Calculated properties

We ran r2SCAN+SOC on K3ZnH5 in I4/mcm and found that its valence-band spin splitting is 0.00 meV, its valence-band spin-splitting strength α_v is 0.00 eV Å, its spin splitting Δ_CB is 0.00 meV and its spin-splitting coefficient α_CB is 0.00 eV Å.

We ran r2SCAN+SOC on Rb4SnS4 in P-43n and found that its valence-band spin splitting is 0.00 meV and its spin splitting Δ_CB is 0.00 meV.

When C10H8O4N6 in P-1 is calculated with r2SCAN+SOC, the valence-band spin splitting is 0.00 meV, the valence-band spin-splitting strength α_v is 0.00 eV Å, the spin splitting Δ_CB is 0.00 meV and the spin-splitting coefficient α_CB is 0.00 eV Å.

When RbTlO2 in R-3m is calculated with r2SCAN+SOC, the valence-band spin splitting is 0.00 meV, the valence-band spin-splitting strength α_v is 0.00 eV Å, the spin splitting Δ_CB is 0.00 meV and the spin-splitting coefficient α_CB is 0.00 eV Å.

When Ti3Pt4Bi4 in I-42m is calculated with r2SCAN+SOC, the valence-band spin splitting is 16 meV, the valence-band spin-splitting strength α_v is 0.43 eV Å and the spin splitting Δ_CB is 0.00 meV.

We ran r2SCAN+SOC on C20H12Cl4N2 in P2_1/c and found that its valence-band spin splitting is 0.00 meV, its valence-band spin-splitting strength α_v is 0.00 eV Å, its spin splitting Δ_CB is 0.00 meV and its spin-splitting coefficient α_CB is 0.00 eV Å.

When BiZn2ScO6 in R3 is calculated with r2SCAN+SOC, the valence-band spin splitting is 5 meV and the spin splitting Δ_CB is 0.00 meV.

We ran r2SCAN+SOC on NaGa2PaBr8 in P2/m and found that its valence-band spin splitting is 0.00 meV, its valence-band spin-splitting strength α_v is 0.00 eV Å, its spin splitting Δ_CB is 0.00 meV and its spin-splitting coefficient α_CB is 0.00 eV Å.